Computed values

Q: What does DFT (LDA) give for polar orthorhombic (Pca21) HfO2 with Sr on 3.12% of the cation sites and compensating vacancies on 1.56% of the O sites ((001) film at -1% biaxial strain, one quasi-random Hf31SrO63 cell, single domain, axis 1 the long one and 3 along the polarization as counted from fluorite) (remark: not checked against measurements)?
A: The second-order elastic constant C44 is 94 GPa, the second-order elastic constant C55 is 98 GPa and the second-order elastic constant C66 is 136 GPa.

Q: What does DFT-PBEsol give for the polar Pca2₁ phase of ZrO2 with 3.12 cat.% Ca and compensating vacancies on 1.56% of O sites (stress-free, one quasi-random Zr31CaO63 cell, single domain, axis 1 the long one and 3 along the polarization as counted from fluorite) (remark: not checked against measurements)?
A: The second-order elastic constant C44 is 77 GPa, the second-order elastic constant C55 is 76 GPa and the second-order elastic constant C66 is 108 GPa.

Q: What does DFT-PBEsol give for polar orthorhombic (Pca21) Hf0.5Zr0.5O2 with Co on 6.25% of the cation sites and compensating vacancies on 3.12% of the O sites (stress-free, one quasi-random Hf15Zr15Co2O62 cell, single domain, axis 1 the long one and 3 along the polarization as counted from fluorite) (remark: not checked against measurements; the gap is narrow, which makes responses unsure)?
A: The second-order elastic constant C44 is 71 GPa, the second-order elastic constant C55 is 74 GPa and the second-order elastic constant C66 is 100 GPa.

Q: What does DFT (LDA) give for Ce-doped polar orthorhombic Hf0.5Zr0.5O2 (Pca2₁) with Ce on 12.5% of cation sites ((111) film at -2% biaxial strain, one quasi-random Hf14Zr14Ce4O64 cell, single domain, axis 1 the long one and 3 along the polarization as counted from fluorite) (remark: not checked against measurements)?
A: The second-order elastic constant C44 is 82 GPa, the second-order elastic constant C55 is 89 GPa and the second-order elastic constant C66 is 125 GPa.